- chlorine substituting for nickel at the Σ9 (221)[1$\bar{1}$0] symmetric tilt grain boundary in CsCl-type NiAl, solute swapped for a Ni atom 1.3 Å from the plane of the boundary, one per 0.74 nm² of boundary area: r2SCAN (remark: not checked against measurements) energy of the segregated solute minus that of the solute on a substitutional site in bulk NiAl -1.26 eV
- Au1 Mg3 in P$\bar{3}$c1, #165, DFT-r2SCAN optimised crystal structure: r2SCAN+SOC + Boltzmann transport with a constant mean free path (remark: not checked against measurements) three-axis average of the transverse orbital MR at a field-mean free path product of 100 T nm 7.5 %, three-axis average of the transverse orbital MR at a field-mean free path product of 1000 T nm 100 %, longitudinal orbital MR ratio [ρ(B) − ρ(0)]/ρ(0) at Bℓ = 100 T nm, three-axis mean 4.2 %, longitudinal orbital MR ratio [ρ(B) − ρ(0)]/ρ(0) at Bℓ = 1000 T nm, three-axis mean 36 %
- quartz (silicon(IV) oxide) in P3$_2$21, #154, nitrogen–carbon defect pair (N$_\text{O}$–C$_\text{Si}$), charge 0, spin 1/2, about C1 symmetry, nucleus: O with 1 C at 1.39 Å and 1 Si at 1.64 Å, 2.29 Å from the atom with the most spin: HSE06 net p-electron spin within the atom's projector augmented-wave sphere 0.029 electrons
- clean (010)-oriented NiSi surface (Pnma convention, b shorter than a and c), B atom (in BF2; bonded to 2 F, and to Si of the surface) of reacted BF3 (split into BF2 (on Si) and F (on Si)), surface coverage 0.89 nm⁻²: r2SCAN on r2SCAN+rVV10 geometries (remark: the thin slab distorts; the surface is metastable, as it has a lower form; other products may be lower) initial-state Bader charge of B (no core hole) 1.11 e, q$_{Bader}$(B) with the core hole (hole charge included) 0.76 e, extra electrons in the adsorbate's Bader volumes with the core hole relative to the ground state (overestimate of charge transfer) 0.98
- bare Ir(111), C atom (bonded to 2 H and O, and to Ir of the surface) of intact adsorbed HCHO, coverage 0.98 per nm²: r2SCAN on r2SCAN+rVV10 geometries (remark: at best metastable, as a reacted form is lower) initial-state Bader charge of C (no core hole) 0.32 e, q$_{Bader}$(C) with the core hole (hole charge included) -0.54 e, extra electrons in the adsorbate's Bader volumes with the core hole relative to the ground state (overestimate of charge transfer) 0.81
- a free-standing (112) film of 8 cation layers cut from tetragonal (P42/nmc) HfO2, indexed on a 3.6 × 3.6 × 5.2 Å cell, with 4 H2O taken up on each face per 36 Å² cell: r2SCAN on r2SCAN+rVV10 geometries (remark: not checked against measurements; it may have no barrier to the lower form; only metastable) ΔE vs. bulk m-phase (P21/c) and free H$_2$O at 0 K -24.4 meV per cation
- bare Cu(111) surface, reaction [I]* + Hf(NMe2)4 → NMe2* + [I]Hf(NMe2)3 (Hf(NMe2)4 = tetrakis(dimethylamido)hafnium) at a full inhibitor layer of iodoethane (bound by EtI → C2H5* + I*; 2.7 per nm²), less one molecule per cell,, A = 1.48 nm², P = 10 Pa: transition-state theory on r2SCAN+rVV10 (remark: not checked against measurements; with estimated vibrations) log₁₀ of the net reaction rate per surface site (s⁻¹) at 150 °C, side reactions ignored -8.6, log₁₀ of the net reaction rate per surface site (s⁻¹) at 250 °C, side reactions ignored -8.0, log₁₀ of the net reaction rate per surface site (s⁻¹) at 350 °C, side reactions ignored -7.5
- slab of GaN(0001) passivated with NH$_2$ on ¾ of its uppermost Ga atoms and NH$_3$ on the remaining ¼, after one-for-one replacement of NH$_2$ by F to a coverage of 1.0 F/nm², reaction NH2(surface) + 1/2 F2(g) → F(surface) + 1/2 N2(g) + H2(g), surface unit cell of 1.05 nm²: r2SCAN+rVV10 (remark: not checked against measurements; the polar slab has an unscreened field) avg. reaction energy, zero to current coverage -3.11 eV
- indium gallium zinc oxide (InGaZnO$_4$) in P2/m, #10, zinc–nitrogen defect pair (Zn$_\text{Ga}$–N$_\text{O}$), Ga and Zn ordered in rows, charge +3, spin 1/2, on the O site with 1 Ga and 3 In at a mean 2.15 Å, about C1 symmetry, nucleus: Zn with 4 O at 1.88 to 2.07 Å, part of the defect, 2.74 Å from the atom with the most spin: HSE06 (remark: the isotropic part lacks core polarization) principal component of A(⁶⁷Zn) with the smallest absolute value 1.80 MHz, zinc-67 hyperfine interaction along the principal axis of intermediate coupling strength 2.64 MHz, ⁶⁷Zn principal hyperfine coupling constant (largest in magnitude) 3.84 MHz
- anatase-type TiO$_2$ containing 1 interstitial H and 1 Ti-site Gd for every 8 formula units, lowest-energy configuration found, zero stress, space group P1: r2SCAN+rVV10 (remark: not checked against measurements) mean bond distance around Ti 1.940 Å, Ti effective coordination number 5.7, mean bond distance around Gd 2.246 Å, Gd effective coordination number 5.8, mean bond distance around H 0.974 Å, H effective coordination number 1
- tetragonal (P42/nmc) Hf0.5Zr0.5O2 with Si on 6.25% of the cation sites, clamped to the polar phase's (111) plane at -1% biaxial strain, in its own lowest orientation, one quasi-random Hf15Zr15Si2O64 cell: r2SCAN+rVV10 (remark: the tetragonal cell is distorted, and is tetragonal only on average) effective coordination number of silicon 4.0, mean bond length around Si 1.670 Å, effective coordination number of hafnium 6.2, mean bond length around Hf 2.116 Å, effective coordination number of zirconium 6.7, mean bond length around Zr 2.149 Å
- [RuF6]3- in aqueous media, six-coordinate octahedral, total spin 1/2: B3LYP-D4/C-PCM with no outer waters harmonic frequency of the highest-energy normal mode 474 cm-1
- gas-phase reaction FeF → Fe + F: a collision-limit estimate on ωB97M(2)//PBE0-D3(BJ) (remark: not checked against measurements; a ground state's spin is unsure) upper bound on log10(k∞/s⁻¹) at 200 °C -35.3, upper bound on log10(k∞/s⁻¹) at 300 °C -26.5, upper bound on log10(k∞/s⁻¹) at 400 °C -20.3
- gas-phase dissociative electron attachment e⁻ + WCl5(OEt) → WCl4(OEt) + Cl⁻: ωB97M-V//ωB97X-D3(BJ) (remark: not checked against measurements; far from the other functionals) thermochemical threshold at 0 K -1.52 eV
- (30$\bar{3}$2)[1$\bar{2}$10] symmetric tilt grain boundary in hcp Re: RPBE (remark: the same calculation in r2SCAN missed its lab check) grain boundary formation energy 1.259 J m-2
- scandium trialuminide (Al$_3$Sc) in Pm$\bar{3}$m, #221, Ru_Al at the (111) SISF, 1/3[$\bar{1}$$\bar{1}$2] translation across the fault plane: r2SCAN shortest interatomic distance from Ru at the site adjacent to the fault plane (closest site) 2.699 Å, Bader charge on Ru in the bulk-like region far from the fault -2.50 e, shortest bond length of Ru in the bulk-like region away from the fault 2.755 Å, relaxation volume at a bulk-like site far from the fault plane -2.9 Å3
- amorphous In-Ga-Zn oxide (In:Ga:Zn = 10:1:1), O atom (bonded to 4 In; to 3 In without the defect; 2.57 Å from the defect) at interstitial H (charge -1; as H on metal; nearest metals In at 1.9 Å, In at 2.3 Å, In at 2.9 Å, Ga at 3.1 Å and Ga at 3.4 Å): r2SCAN (remark: such values missed their lab check; a learned potential made the glass; usually not the lowest form at this charge; the sign means little, as η is near 1) ¹⁷O quadrupolar coupling constant C_Q -1.32 MHz, asymmetry parameter of the nuclear quadrupole interaction 0.93
- β-trisilicon tetranitride, silicon–boron defect pair (Si$_\text{N}$–B$_\text{Si}$), lowest-energy configuration for each charge state: r2SCAN (remark: not checked against measurements) lowest eigenvalue of the elastic dipole tensor in charge state +2, with the Fermi level at the VBM (positive for lattice expansion) -10.4 eV, intermediate principal value of the elastic dipole tensor (positive = expansive) for charge state +2, Fermi level at the VBM 7.3 eV, largest eigenvalue of the defect force-dipole tensor at charge +2, with the Fermi level at the valence band edge (positive when the defect expands the lattice) 24.6 eV
- bare W(110) surface, reaction HfCp(NMe2)3 → C11H22HfN3* + H* (by C-H scission; HfCp(NMe2)3 = (cyclopentadienyl)tris(dimethylamido)hafnium) at a full inhibitor layer of 1-hexyne (bound by BuCCH → C6H9* + ½ H2; 5.4 per nm²), less one molecule per cell,, A = 1.48 nm², P = 10 Pa: transition-state theory on r2SCAN+rVV10 (remark: not checked against measurements; a product has no bond to the surface, and might desorb; an unconfirmed saddle; with estimated vibrations) log₁₀ of the net reaction rate per surface site (s⁻¹) at 150 °C, side reactions ignored -27.0, log₁₀ of the net reaction rate per surface site (s⁻¹) at 250 °C, side reactions ignored -23.2, log₁₀ of the net reaction rate per surface site (s⁻¹) at 350 °C, side reactions ignored -20.6
- scission of the Si-N bond of Si(NH$_2$)$_2$(OH)-NHSiH$_3$ (a Si3N4 model cluster) by H$_2$F$_3$⁻ in aqueous solution, 3 extra explicit H2O, [etchant] = 1 M, associative alternative to the lowest pathway found: PBE0-D3(BJ)/SMD//B3LYP-D4 (remark: this method missed its lab check; ωB97M-V's Si-N barriers are far below those from measured etch rates) Gibbs free energy of activation ΔG‡ at 25 °C for the greatest climb from the reactants or any previously reached minimum 48.0 kJ/mol
- fcc Cu(111) substrate with a thin melt-and-quench SiOCH coating, layer coverage 62 nm⁻², mean over 2 configurations, surface supercell area 89 Å²: r2SCAN (remark: not checked against measurements; a learned potential made the layer) share of surface-reflected electrons that conserve k∥ 0.11, fraction of electrons reflected into a different band 0.00
- nitrogen substituting for oxygen in amorphous indium gallium zinc oxide (In:Ga:Zn = 1:3:2), E$_F$ = CBM, chemical-potential references ½N$_2$, ½O$_2$: HSE06 (remark: a learned potential made the glass; not checked against measurements, and a related check on crystals missed; a single hole may be bound too weakly) formation energy standard deviation among defect sites, charge 0 0.23 eV
- gaseous MoO2(CH3O)Br: ωB97X-D3(BJ) electric dipole magnitude 3.60 D
- ZrO$_2$ (polar orthorhombic, No. 29) doped with Ga on 6.25% of cation sites and F on 3.12% of anion sites, no applied stress, random alloy modelled by one Zr$_{30}$Ga$_2$O$_{62}$F$_2$ SQS, single-domain, axis convention: 1 the longest axis, 3 parallel to P on the fluorite-referenced branch: r2SCAN+rVV10 (remark: not checked against measurements) piezoelectric strain coefficient d$_{33}$ -2.3 pm/V, piezoelectric strain coefficient d$_{31}$ -4.6 pm/V, piezoelectric strain coefficient d$_{32}$ -3.0 pm/V, piezoelectric strain coefficient d$_{15}$ -5.9 pm/V, piezoelectric strain coefficient d$_{24}$ 10.5 pm/V, substrate-clamped piezoelectric response d33,f along c -4.45 pm/V
- the reaction H2O* → OH* + H* on Si-terminated NiSi2(111): harmonic transition-state theory on optB88-vdW//rev-vdW-DF2 (remark: the same calculation in rev-vdW-DF2 missed its lab check on barriers) log₁₀ of the forward rate constant k$_f$ (s⁻¹) at 200 °C 8.4, log₁₀ of the forward rate constant k$_f$ (s⁻¹) at 300 °C 9.0, log₁₀ of the forward rate constant k$_f$ (s⁻¹) at 400 °C 9.5, lg(k$_{rev}$/s⁻¹) at 300 °C, site-normalised, unit coverages -2.4, log10 of the reactive sticking probability at 300 °C -4.1
- the gas-phase dissociative ionization e⁻ + Mo(C2H4)(CO)2 → Mo(C2H4)(CO)⁺ + CO + 2 e⁻: CCSD(T)//ωB97X-D3(BJ) (remark: not checked against measurements; some of this molecule's thresholds have a large triples correction; a ground state's spin is unsure) thermochemical threshold at 0 K 8.54 eV
- Si-terminated bare CoSi$_2$(111) surface (outermost trilayer Si-Co-Si), C atom (bonded to H, C and S, and to Si of the surface; one of 2 alike) of intact adsorbed thiophene, surface coverage 0.91 nm⁻²: r2SCAN ΔSCF on r2SCAN+rVV10 geometries (remark: its lab check passed, but had no case like this) C 1s core-level binding energy (CLBE, Fermi-level reference, aligned to one measured peak) 284.50 eV
- hydroxylated α-Al2O3(0001), with 15.3 bridging OH per nm², band of the O-H stretch of hydrogen-bonded OH bonded to two Al (the higher in wavenumber of 2 such; one mode per cell) at the reacting site after the step O-H* + MoCl5 → O-MoCl4* + HCl, 1.4 nm² cell: r2SCAN+rVV10 (remark: not checked against measurements; the product may have lower forms) absolute IR intensity A per cell (E-field perpendicular to the surface) 12 km/mol
- non-crystalline In–Ga–Zn oxide with [In]:[Ga]:[Zn] = 4:1:1, O atom (bonded to 1 In, 1 Ga and 2 Zn; 3.08 Å from the defect) at an O vacancy holding one H (charge -1; as H on metal; the missing O was bonded to 4 In; nearest metals Ga at 1.7 Å, In at 1.7 Å, In at 1.8 Å, In at 3.2 Å and Zn at 3.6 Å): LAK on r2SCAN geometries (remark: such values missed their lab check; a learned potential made the glass; it may ionize in a larger cell; metals trap two of the electrons, and in HSE06 such forms are almost never as stable as charge +1) ¹⁷O quadrupolar coupling constant C_Q 2.65 MHz
- gaseous MgH, name: magnesium monohydride: ωB97M-V//ωB97X-D3(BJ) Mg 3s weight in the hole orbital created by vertical ionization 57 %, H 1s weight in the hole orbital created by vertical ionization 28 %, vacated-MO fraction outside the free atoms' occupied AO shells (vertical ionization) 14 %, root-mean-square radius of the orbital emptied on vertical ionisation 1.9 Å
- free pair of neutral lithium and aluminum atoms, collision: head-on, energy: CM frame, electronic state: lowest found: scalar-relativistic r2SCAN (remark: not checked against measurements) r$_{min}$(E = 1000 eV) 0.1969 Å, r$_{min}$(E = 3000 eV) 0.1028 Å
- elemental ruthenium (Ru) in P6$_3$/mmc, #194, (0001) cleavage with Li replacing Ru atoms at the fracture plane, 3.95 Li atoms/nm² (1 per 4 primitive surface cells), charge-neutral supercell, cleaved between atomic layers 2.13 Å apart, Li on the relaxed cleavage surface: r2SCAN Bader charge on Li 0.86 e, minimum Li-Ru distance 2.755 Å, height of lithium relative to the outermost substrate atom 0.53 Å